Ni2P2O7 (space group C2/m), (110) surface plane, 14.9 Å thick film; r2SCAN+rVV10 (remark: not the ground state); electron affinity: 5.01 eV
lanthanum nickel zinc oxide (La2NiZnO6) (space group C2/m), neutral La monovacancy, 40-atom supercell; MS-PBEl; largest spin moment on one atom: 0.509 μB
Ge5Si7 (space group Pmm2), substitutional Co on the Si site (site 3 of 7), 1 in every 28 substituted; r2SCAN+rVV10; net spin moment of the cell: 1 μB; largest spin moment on one atom: 1.323 μB
NaNiAsO4 (space group P-1); r2SCAN+rVV10; largest spin moment on one atom: 1.686 μB
Sb3Te2 (space group R-3m), substitutional Se on the Te site, 1 in every 26 substituted; r2SCAN meta-GGA; lattice constant a: 4.231 Å; lattice constant c: 31.04 Å; mean distance from the doped site to its 6 nearest neighbours: 3.264 Å; change in volume per atom: -0.375 %
intermetallic Y4AgAl3 (space group P4/mmm); PET-MAD-S 1.6 (machine-learned potential); lowest optical phonon at the zone centre (negative if imaginary): 68.10 cm⁻¹
gadolinium thallium selenide (GdTlSe2) (space group R-3m), (11-20) surface plane, 4.1 Å thick film; LDA+U+SOC; calculated band gap: 1.89 eV
Ni4ZnAl3 (space group P4/mmm), (110) surface, 4.0 Å film; r2SCAN meta-GGA (remark: doubtful); density of states within about 0.2 eV of the Fermi level: 0.629 states/eV per atom